Simulation summary

At the DFT-PBEsol level, Zr6CN5 (space group R32) shows a DOS near EF (about ±0.4 eV) of 0.582 states/eV per atom, a Hill shear modulus of 111.6 GPa, a VRH-averaged elastic modulus E of 288.6 GPa, a C11 of 424.0 GPa, a C12 of 146.1 GPa and a C13 of 80.86 GPa.